Simulation summary

crystal, symmetry, functional, formation enthalpy [eV per atom]
CdHg2SSe2, Imm2, PBEsol, -0.3
BiTeF, P6_3mc, r2SCAN+D3(BJ), -1.2